the reaction Ir(EtCp)(cod)* + O* → Ir(cod)* + cyclo[C(CH2CH3)(O)CHCHCHCH]* on Ir(111), cod: 1,5-cyclooctadiene
functional: rev-vdW-DF2
remark: DFT didn't follow the whole path
transition-state Ir–C bond length for the bond being broken: 2.27 Å
C-O bond length in the transition state (forming bond): 3.70 Å
ν‡ (magnitude of the imaginary frequency, fixed slab): 39 cm^-1
q_ads(TS), net Bader charge: -0.60 e
ZPE correction to E_a,fwd: -0.09 eV